Computed values

According to G0W0@r2SCAN, SiB8O8F12 (P1) has a calculated least direct gap by G0W0 with spin-orbit coupling of 13.26 eV and a calculated excess of the least direct gap over the band gap by G0W0 with spin-orbit coupling of 0.00 eV.
According to G0W0@r2SCAN (with r2SCAN's spin-orbit coupling added), ordered Mg0.5Zn0.5O (P-6m2, no. 187) has a calculated least direct gap by G0W0 with spin-orbit coupling of 4.44 eV and a calculated excess of the least direct gap over the band gap by G0W0 with spin-orbit coupling of 0.77 eV.
At the G0W0@r2SCAN level, Mg4V2O9 (P-3c1, no. 165) shows a calculated least direct gap by G0W0 with spin-orbit coupling of 3.95 eV and a calculated excess of the least direct gap over the band gap by G0W0 with spin-orbit coupling of 0.04 eV.
At the G0W0@r2SCAN (with r2SCAN's spin-orbit coupling added) level, Ga4SnSb2Se (I-42m, no. 121) shows a calculated least direct gap by G0W0 with spin-orbit coupling of 0.49 eV and a calculated excess of the least direct gap over the band gap by G0W0 with spin-orbit coupling of 0.00 eV.
According to G0W0@r2SCAN (with r2SCAN's spin-orbit coupling added), ZnGaON (R3m, no. 160) has a calculated least direct gap by G0W0 with spin-orbit coupling of 2.84 eV and a calculated excess of the least direct gap over the band gap by G0W0 with spin-orbit coupling of 0.00 eV.
According to G0W0@r2SCAN (with r2SCAN's spin-orbit coupling added), Si2As2O7 (P3, no. 143) has a calculated least direct gap by G0W0 with spin-orbit coupling of 7.82 eV and a calculated excess of the least direct gap over the band gap by G0W0 with spin-orbit coupling of 0.05 eV.
At the G0W0@r2SCAN (with r2SCAN's spin-orbit coupling added) level, GeMoN4 (R3m, no. 160) shows a calculated least direct gap by G0W0 with spin-orbit coupling of 2.03 eV and a calculated excess of the least direct gap over the band gap by G0W0 with spin-orbit coupling of 0.19 eV.
At the G0W0@r2SCAN (with r2SCAN's spin-orbit coupling added) level, CaSn2O5 (Cmcm, no. 63) shows a calculated least direct gap by G0W0 with spin-orbit coupling of 3.90 eV and a calculated excess of the least direct gap over the band gap by G0W0 with spin-orbit coupling of 0.06 eV.
According to G0W0@r2SCAN (with r2SCAN's spin-orbit coupling added), chalcopyrite Ga0.5Al0.5P has a calculated least direct gap by G0W0 with spin-orbit coupling of 2.50 eV and a calculated excess of the least direct gap over the band gap by G0W0 with spin-orbit coupling of 0.00 eV.
According to G0W0@r2SCAN (with r2SCAN's spin-orbit coupling added), NaSbSe2 (R-3m) has a calculated least direct gap by G0W0 with spin-orbit coupling of 1.44 eV and a calculated excess of the least direct gap over the band gap by G0W0 with spin-orbit coupling of 0.25 eV.
At the G0W0@r2SCAN (with r2SCAN's spin-orbit coupling added) level, chalcopyrite ZnSiSb2 shows a calculated least direct gap by G0W0 with spin-orbit coupling of 1.24 eV and a calculated excess of the least direct gap over the band gap by G0W0 with spin-orbit coupling of 0.18 eV.
At the G0W0@r2SCAN (with r2SCAN's spin-orbit coupling added) level, InGaAsP (Pmm2) shows a calculated least direct gap by G0W0 with spin-orbit coupling of 1.12 eV and a calculated excess of the least direct gap over the band gap by G0W0 with spin-orbit coupling of 0.00 eV.
At the G0W0@r2SCAN (with r2SCAN's spin-orbit coupling added) level, RbNa2Sc(PO4)2 (P-3m1, no. 164) shows a calculated least direct gap by G0W0 with spin-orbit coupling of 8.16 eV and a calculated excess of the least direct gap over the band gap by G0W0 with spin-orbit coupling of 0.19 eV.
According to G0W0@r2SCAN (with r2SCAN's spin-orbit coupling added), Cs2W3Mo3Te3Se3 (P-6, no. 174) has a calculated least direct gap by G0W0 with spin-orbit coupling of 0.62 eV and a calculated excess of the least direct gap over the band gap by G0W0 with spin-orbit coupling of 0.13 eV.
According to G0W0@r2SCAN (with r2SCAN's spin-orbit coupling added), Sr3CaB8O16 (P-1, no. 2) has a calculated least direct gap by G0W0 with spin-orbit coupling of 8.77 eV and a calculated excess of the least direct gap over the band gap by G0W0 with spin-orbit coupling of 0.00 eV.
According to G0W0@r2SCAN (with r2SCAN's spin-orbit coupling added), Hg3GeTe5 (C222_1, no. 20) has a calculated least direct gap by G0W0 with spin-orbit coupling of 0.69 eV and a calculated excess of the least direct gap over the band gap by G0W0 with spin-orbit coupling of 0.00 eV.